Calculated properties

At the r²SCAN0 level, Ga3Al2InSb3As3 in P1 (remark: doubtful) shows a theoretical band gap of 1.4 eV.
According to MGGAC, a (110) film of RhCu4Al5 (about 9 Å thick ({310} on the underlying cubic axes), with Co for the outermost Cu) has a theoretical band gap of 0.0 eV.
At the r2SCAN level, tetragonal rubidium hexaiodopalladate in I4/m, tetragonal shows a me* of 0.47 m_0.
At the HSE06+D3(BJ) level, a Va_{Te}[0] center (next to 2 Hf and 1 Zr) in monoclinic ZrHfSe3Te in Pm, monoclinic (24-atom cell, from the pure elements) (remark: doubtful: it includes the strain energy of another functional's geometry) shows a defect formation energy of 3.5 eV.
According to PBEsol, monoclinic V2TaN (010) in C2/m, monoclinic (8.7 Å film) has a DOS within ~0.2 eV of EF of 0.822 states/eV per atom.
According to optB88-vdW, Al substituting for Sn in Au2Cu2Sn in P4/mbm (1 in 6) has a DOS within ~0.4 eV of EF of 0.279 states/eV per atom.
At the HSE06 level, a Nb_{Ta}[0] center in rhombohedral NbTa6 in R-3, rhombohedral (35-atom cell) shows a DOS within ~0.4 eV of EF of 1.105 states/eV per atom.
According to HSEsol, monoclinic MnSn2Te4 (110) in C2/m, monoclinic (11.7 Å film) (remark: doubtful: it includes the strain energy of another functional's geometry) has a surface energy σ of 0.4 J m-2.
At the PBEsol level, trigonal Pd2TeSe6 (0001) in P-31m, trigonal (9.7 Å film) shows a workfunction of 5.1 eV.
At the DSH level, BeCN2 in I-4m2 shows a theoretical largest gap near EF of 6.416 eV and a theoretical electronic gap between occupied and empty levels of 6.416 eV.
According to DD-PBE0, a Cu_{Bi} center in trigonal Bi2SrO6 in P-31m, trigonal (1 in 6) has a theoretical largest gap near EF of 2.914 eV and a theoretical electronic gap between occupied and empty levels of 2.914 eV. When undoped Bi2SrO6 (P-31m) is measured, the optical gap is 1.93 eV (diffuse reflectance).
At the rMS-RPBEl level, tetragonal CuMnO2 in I4_122, tetragonal shows a magnetization M of 1.0 μB/atom.